First-principles data

Compound	Symmetry	Case	observed	Functional	Result
Co3Ni	Pm-3m	-	-	DFT-PBEsol	lattice parameter along the a axis 3.466 angstrom; density 9.390 g/cm^3; average nearest-neighbor distance ⟨dNN⟩ 2.451 angstrom; min. internuclear distance 2.451 angstrom
c-Zr3N4	I-43d	platinum replacing zirconium (Pt_Zr), 1 of 12 replaced	-	DFT-r2SCAN	lattice parameter along the a axis 6.826 angstrom; change in average atomic volume 2.104 %
Co13Ga3	Amm2	aluminum replacing gallium (Al_Ga) (next to 11 Co and 1 Ga), 1 of 6 replaced	-	DFT-PBEsol	lattice parameter along the a axis 7.152 angstrom; b 6.770 angstrom; lattice constant c 7.172 angstrom; doped-site bond distance d_avg, averaged over the 12 nearest neighbours 2.508 angstrom; change in average atomic volume -0.125 %
PdSe2	P2_1/c	cobalt replacing palladium (Co_Pd), 1 of 12 replaced	-	rVV10	lattice parameter along the a axis 4.084 angstrom; b 6.044 angstrom; lattice constant c 6.146 angstrom; doped-site bond distance d_avg, averaged over the 4 nearest neighbours 2.412 angstrom; change in average atomic volume -5.184 %
Cu2MnSiS4	I-42m	-	Cu2MnSiS4 (orthorhombic, Pmn21): density 3.7431 g/cm³ (calculated from X-ray cell)	DFT-HSE06	lattice parameter along the a axis 5.391 angstrom; lattice constant c 10.36 angstrom; density 3.731 g/cm^3; average nearest-neighbor distance ⟨dNN⟩ 2.225 angstrom; average distance between Cu and its 4 nearest neighbours 2.323 angstrom
Zr5ZnSb3	P6_3/mcm	-	a = 8.555, c = 5.82 Å (Hf5Sn3Cu type)	DFT-r2SCAN	lattice parameter along the a axis 8.630 angstrom; lattice constant c 5.859 angstrom
D03 Fe3Ga	-	tin replacing iron (Sn_Fe) (next to 4 Fe and 4 Ga), 1 of 24 replaced	-	DFT-r2SCAN	lattice parameter along the a axis 5.849 angstrom; doped-site bond distance d_avg, averaged over the 8 nearest neighbours 2.670 angstrom; change in average atomic volume 2.864 %
MgZn5Te6	P3m1	-	-	DFT-r2SCAN	lattice parameter along the a axis 4.347 angstrom; lattice constant c 21.56 angstrom
Pt5Al3	Pbam	Ni substituting for Al (next to 2 Al and 10 Pt), 1 in 12	-	DFT-r2SCAN	lattice parameter along the a axis 5.415 angstrom; b 10.72 angstrom; lattice constant c 3.977 angstrom; doped-site bond distance d_avg, averaged over the 12 nearest neighbours 2.741 angstrom; change in average atomic volume -0.649 %
ordered Ta1.25Nb0.75C	Cm	tungsten replacing niobium (W_Nb) (site 1 of 3), W doping level: 11.1%	-	DFT-r2SCAN	lattice parameter along the a axis 11.26 angstrom; b 3.115 angstrom; lattice constant c 10.79 angstrom; doped-site bond distance d_avg, averaged over the 3 nearest neighbours 2.141 angstrom; change in average atomic volume -0.553 %
BaMn2As2	I4/mmm	Sr substituting for Ba, 1 in 5	-	DFT-PBEsol	lattice parameter along the a axis 4.001 angstrom; lattice constant c 12.92 angstrom; doped-site bond distance d_avg, averaged over the 20 nearest neighbours 3.660 angstrom; change in average atomic volume -1.238 %
Ti6Sn2O	Fm-3m	-	-	DFT-r2SCAN	lattice parameter along the a axis 8.324 angstrom